Computed values

Within AM05, Ni₃Sn₂Sb₂ (Cm, No. 8) is found to have an electronic DOS in a window of about ±0.2 eV centered on the Fermi energy of 0.409 states/eV per atom.